At the EAM (force field) level, Pt2Cu3Ag2 in R3m shows a lowest zone-center optical phonon frequency (negative if imaginary) of 33.72 cm⁻¹. According to MACE-MPA-0 (machine-learned potential), Hf4TiN4 in I4/m has a formation energy per atom of -1.7 eV/atom. According to GGA-PBEsol, Sc4CdCu2Zn in R-3m has a lowest zone-center optical phonon frequency (negative if imaginary) of 72.02 cm⁻¹. According to GGA-PBEsol, MgAu2Al in Fm-3m has a mass density of 11.16 g/cm³, a ⟨d_NN⟩ of 2.781 angstrom, a lattice parameter along the a axis of 6.423 angstrom and a ⟨d_NN⟩ (Mg site, 8-fold coordination) of 2.781 angstrom. At the r²SCAN level, SnPdTe3Se in P3m1 (+1.5% isotropic strain within the (0001) plane) shows a lattice parameter along the a axis of 4.143 angstrom, a unit-cell parameter c of 10.98 angstrom, a mass density of 6.990 g/cm³, a ⟨d_NN⟩ of 2.822 angstrom, a min. Te–1NN distance of 2.710 angstrom and a longest Te–neighbour distance in the first coordination sphere of 3.487 angstrom. At the GGA-PBEsol level, Cs2RbMnO4 in Imm2 (ferromagnetic alignment) shows a highest spin moment of any atom of 1.578 Bohr magnetons. As measured, GeS2 (amorphous) has an optical gap of 3.07 eV. According to HSE06+D3, GeS2 in P2_1/c has a calculated energy band gap of 3.7 eV. At the LDA level, SrNiPdInSi in Pma2 (remark: doubtful: it includes the strain energy of another functional's geometry) shows a formation energy per atom of -0.6 eV/atom.